Simulation summary

cubic ZrCuIn [F-43m] by PBEsol (remark: doubtful: two programs disagree under PBEsol) => refractive index at 193 nm 1.332, extinction coefficient at 193 nm 2.461
tetragonal PtCoCu2Al4 [I4/mmm] by r2SCAN (remark: doubtful: two programs disagree under PBEsol) => refractive index at 193 nm 1.613